1. orthorhombic tantalum pentoxide (Ta$_2$O$_5$) (Pbam, orthorhombic): LAK computed electronic band gap 3.6 eV [experimental value: Ta2O5 (phase not stated): band gap 4.2 eV (300 K)]
2. trigonal Y$_3$Sc$_2$GaN$_6$ (P3m1, trigonal): DFT (LDA) computed electronic band gap 0.3 eV
3. cubic ScHfMn$_4$ (F$\bar{4}$3m, cubic): DFT-PBE computed electronic band gap 0.0 eV
4. Sn$_2$Ge$_2$SSe$_3$, atomically thin sheet, +0.5% biaxial strain in its plane: rev-vdW-DF2 computed electronic band gap 0.9 eV